Calculated properties

1. SiH3(NMe2) adsorbed on fluorinated hexagonal La2O3(0001), with 15.0 F per nm², adsorbed as the whole molecule, 0.83 per square nanometre: r2SCAN+rVV10 (remark: one of several forms of this termination; the surface is metastable, as it has a lower form) distortion energy of the surface on adsorption 0.10 eV, adsorbate strain energy (distortion/interaction analysis) 0.11 eV, ΔE_int of the deformed adsorbate and slab -1.22 eV, dispersion component of the adsorption energy from the nonlocal correlation functional -0.33 eV
2. adsorbed CH3CHI on Rh(111) bearing 1.3 preadsorbed 1,1,1,5,5,5-hexafluoroacetylacetonate (hfac) groups per nm², 1.57 nm² cell, hfac: hexafluoroacetylacetonate: optB88-vdW//rev-vdW-DF2 (remark: the same calculation in rev-vdW-DF2 missed its lab check on clean surfaces) energy of formation from CH4(g), HI(g) and H2(g) 0.02 eV
3. Ti (P6_3/mmc, No. 194), Bi_Ti: optB86b-vdW on r2SCAN geometries (remark: not checked against measurements) solution energy of Bi relative to bulk Bi -0.13 eV
4. a-In-Sn-Zn-O (In:Sn:Zn = 3:1:2) containing an H_i defect, charge state q = +1, hydroxyl with r(O–Sn) = 2.16 Å, r(O–In) = 2.24, 2.48 Å and r(H···O) = 2.04 Å to the next O: r2SCAN (remark: a learned potential made the glass; this method's wavenumbers just missed their lab check) harmonic vibrational frequency of the O-H stretch 3536 cm⁻¹, O-H bond length 0.976 Å, q_Bader(H) 0.61 e
5. monoclinic HfO2, H_i-Sr_Hf associate, charge 0, spin 1/2, about C1 symmetry, nucleus: Hf with 7 O at 2.02 to 2.44 Å, 2.03 Å from the atom with the most spin: r2SCAN on HSE06 geometries (remark: this charge is never the stable one) Voronoi spin population of the atom -0.014 electrons
6. H2 adsorbate on Al-terminated Al3Ti(110) bearing 11.4 Cl atoms nm⁻², simulation cell of 1.4 nm² in the surface plane: optB88-vdW//rev-vdW-DF2 (remark: the same calculation in rev-vdW-DF2 missed its lab check on clean surfaces; the surface itself rearranges; an adsorbed state may be short-lived; the layer has a lower arrangement that the search missed; may include a further rebuilding of the surface) E_ad (negative = bound) -0.10 eV, weakening of adsorption relative to the clean surface (positive if weaker) -0.03 eV
7. ordered AlSb0.125As0.875 (F-43m, No. 216), Pd_Al, ordered alloy, 16e, local environment 3As+1Sb, average bond 2.49 Å: r2SCAN with HSE06 band edges (remark: less sure for a partly filled d or f shell; a lower state may be missing) charge-state transition level (+/0) referenced to the VBM 0.36 eV, charge-state transition level (+/0) under the CBM 1.29 eV, charge-state transition level (0/−) referenced to the VBM 1.04 eV, charge-state transition level (0/−) under the CBM 0.61 eV
8. Ru(0001) surface with a 1/4 ML p(2×2) oxygen adlayer in hcp hollow sites, Br atom (in Br3Ti; bonded to Ti) of reacted TiBr4 (split into Br3Ti (on O and Ru) and Br (on Ru)), 0.99 nm⁻² coverage: r2SCAN on r2SCAN+rVV10 geometries (remark: other products may be lower) ground-state QTAIM charge of Br -0.54 e, final-state partial charge on Br from Bader analysis, including the charge of the core hole 0.04 e, Bader electrons gained by the adsorbate upon core-hole creation (overestimates the charge transfer) 0.77